DFT results

GaIn3Sc3N7 (space group R3m) by PET-OMAD-S (machine-learned potential) => lowest optical phonon at the zone centre (negative if imaginary) 63.77 cm⁻¹
MnSr2O2F2 (space group I4/mmm), on the lattice of Sr2CuO2F2 by HSE06 (remark: doubtful: the cells may be in different spin or electronic states, so their differences needn't come from the stated change; without LO-TO splitting) => highest zone-center phonon frequency 591 cm-1
MoSiB4 (space group Immm) by HSE06 => density of states within about 0.2 eV of the Fermi level 0.210 states/eV per atom
Pb3Mg2S3Se2 (space group R-3m), +2% biaxial strain in the (10-10) plane by MACE-MPA-0 (machine-learned potential) (remark: without LO-TO splitting) => highest zone-center phonon frequency 282 cm-1
PtRh2Cu3 (space group P3m1) by SevenNet-l3i5 (machine-learned potential) => formation energy 0.02 eV/atom
NaLuP2O6 (space group R3) by HISS => theoretical smallest direct gap 3.460 eV
LaBaNO (space group R3m), +0.5% biaxial strain in the (10-10) plane by AM05 => energy relative to the unstrained cell 0.367 meV/atom, mean in-plane stress, positive in tension 0.606 GPa
Al3P2N (space group I-4m2) by PBEsol => hole mass (harmonic mean over directions) 0.370 m_e, shear modulus (Hill average) 53.94 GPa, Young's modulus (Hill average) 138.9 GPa, elastic constant C11 202.4 GPa, elastic constant C12 57.82 GPa
Pt2NiCr5N2 (space group I4/mmm) by PET-OMat-S (machine-learned potential) => volume 11.6 Å³/atom
In2Ag (space group P4/nmm) by r2SCAN => density of states within about 0.2 eV of the Fermi level 0.335 states/eV per atom, Drude plasma energy (mean over directions) 7.689 eV, Drude plasma energy (in the basal plane) 8.161 eV, Drude plasma energy (along c) 6.647 eV, resistivity times mean free path, ρλ (mean over directions) 11.40 10⁻¹⁶ Ω m², resistivity times mean free path, ρλ (in the basal plane) 10.32 10⁻¹⁶ Ω m²
Mn3Nb2Sc (space group P4/mmm), at 8 GPa by HSE06 (remark: doubtful: the cells may be in different spin or electronic states, so their differences needn't come from the stated change) => net magnetic moment 1.11 μB/atom
CdYCsI6 (space group P312) by PBEsol => formation energy -1.36 eV/atom